Q: What does r²SCAN+rVV10 give for Zn<sub>2</sub>SiTe<sub>4</sub> [I-42m]?
A: The net spin moment is 0.00 μB/atom.

Experimentally, Ba2TiSi2O8 (P4bm) has a density of 4.43 g/cm³ (fresnoite).
Q: What does HSE give for Ba2TiSi2O8 [P4bm]?
A: The calculated minimum direct band gap is 6.00 eV, the ρ is 4.39 g/cc and the formation energy ΔE<sub>cp</sub> relative to the most competing phases is -12 meV per atom.